Simulation summary

compound; space group; system; theory; remark; result
Pt4Ta; I4/m; -; r2SCAN; -; mean density of states in a window of roughly ±0.4 eV centred on EF 0.940 states/eV per atom
InGa3As2Sb2; R3m; +1.5% biaxial strain in the (11-20) plane; HSE06; -; computed Eg 0.00 eV
AlGeSc; I4/mmm; -; LDA; -; computed Eg 0.00 eV
Al2CsRbS4; C2; -; r2SCAN+D4; -; effective mass of electrons 0.35 m_0
CuSc3N2S2; P-4m2; -; optB88-vdW; doubtful: it includes the strain energy of another functional's geometry; formation energy per atom -1.56 eV/atom
HfIr2Y; P4/mmm; -; MACE-MPA-0 (machine-learned potential); -; cell volume per atom 19.0 Å3/atom
Cd2RuZr3; P4/mmm; fixed Ti3RuCd2 cell; r2SCAN; -; computed Eg 0.00 eV
CNTa2; Cmc2_1; -; PBEsol; -; intrinsic resistivity at 300 K 21.2 micro-ohm cm